CuGe₂P₃ in Imm2, (100) surface plane, 7.6 Å film
functional: HSE06
calculated electronic band gap: 0.41 eV
observed: bulk CuGe2P3 (phase not stated): band gap = 0.9 eV (298 K)

TlHfS₂F in P2₁/m, (010) surface plane, 3.6 Å film
functional: r²SCAN+SOC
calculated electronic band gap: 2.42 eV

Ru₂CuCo₂ in Cm
functional: PBEsol
calculated electronic band gap: 0.00 eV

CaAlAsO in P6₃mc, (112̄0) surface plane, 5.8 Å film
functional: sX-LDA
calculated electronic band gap: 1.97 eV

SrMg₄ in I4/m, (001) surface plane, 10.6 Å film
functional: HSE06
calculated electronic band gap: 0.00 eV

Ti₆Ta₂Mo in P3̄, (112̄0) surface plane, 3.9 Å film
functional: PBEsol
calculated electronic band gap: 0.00 eV

Ta₂TiO₆ in P4₂/mnm, (001) surface plane, 13.3 Å film
functional: HSE06
calculated electronic band gap: 0.00 eV

Pd₂CuAl in Pmmm
functional: WC
calculated electronic band gap: 0.00 eV

TaPt₂Se₄STe in Cm
functional: HSE06+D3(BJ)
calculated electronic band gap: 0.00 eV

K₄Pt₂TeSe₃ in Cm
functional: PBEsol
calculated electronic band gap: 0.81 eV

ZrPdIn₂ in Cmcm, (001) surface plane, 10.4 Å film
functional: PBEsol
calculated electronic band gap: 0.00 eV

SrMg₂PtSi in I4mm, (100) surface plane, 4.4 Å film
functional: r2SCAN
calculated electronic band gap: 0.00 eV

MgSe2 in C2/m, (010) surface, 8.9 Å film
functional: HISS+SOC
calculated electronic band gap: 1.16 eV

LaAuAsH in P3m1
functional: PBE0
calculated electronic band gap: 1.58 eV

HfZrTi₂N₄ in P4mm, (110) surface plane, 6.6 Å film
functional: PBEsol
calculated electronic band gap: 0.00 eV

Rb₂SiH₅F in I4mm, (100) surface plane, 11.4 Å film
functional: HSE06
calculated electronic band gap: 3.64 eV

TiSiC2 in P3m1, (11-20) surface, 9.7 Å film
functional: HSE06
calculated electronic band gap: 1.73 eV

Pd5Al6 in C2/m
functional: HSE06
calculated electronic band gap: 0.00 eV

NaCuHgGeS₄ in C2
functional: SCAN
calculated electronic band gap: 0.65 eV

BaI₂O₆ in C2/c
functional: HLE16
calculated electronic band gap: 4.09 eV

RuCuO4 in P21/c
functional: MS-PBEl
calculated electronic band gap: 0.00 eV

Hf2Zr2CN in Cmmm, (100) surface, 3.8 Å film
functional: HSE06
calculated electronic band gap: 0.00 eV

BaLa₂Co in R3m
functional: PBEsol
calculated electronic band gap: 0.00 eV

TiCuGeSi in P4/nmm, (101) surface plane, 10.0 Å film
functional: HSE06
calculated electronic band gap: 0.00 eV

InGaB2As2P2 in P1
functional: HSE06
calculated electronic band gap: 0.78 eV

CaTiIr₂Ge in I4̄m2, (100) surface plane, 4.0 Å film
functional: r2SCAN
calculated electronic band gap: 0.00 eV

orthorhombic SrNbO₃
functional: HISS
calculated electronic band gap: 0.00 eV

CrW₅B₈ in C2
functional: BEEF-vdW
calculated electronic band gap: 0.00 eV

Sc2Hf2N3 in C2/m, (001) surface, 10.8 Å film
functional: HSE06
calculated electronic band gap: 0.00 eV

Ba6PtS5 in C2/m
functional: HSE12s+SOC
calculated electronic band gap: 3.09 eV

MgSc3Ni2 in P4/mmm, (110) surface, 4.4 Å film
functional: PBEsol
calculated electronic band gap: 0.00 eV

MgGaAlS3Te in P1
functional: HSE06
calculated electronic band gap: 3.21 eV